Computed values

## TiAl(101)/YF<sub>3</sub>(010) (β-YF3 type)
r²SCAN+rVV10 results
remark: this method failed a lab check: a work of adhesion's change between two substrates
work of separation: 0.500 J/m²
work of adhesion (at most twice the metal's surface energy): 0.503 J/m²
contact angle: 139 degrees

## cubic TiN(100) deposited on hexagonal AlTi<sub>4</sub>N<sub>3</sub>(0001), coincidence cell 2
r²SCAN+rVV10 results
work of separation: 2.98 J/m²
shortest distance across: 2.14 Å
contact potential: -2.06 eV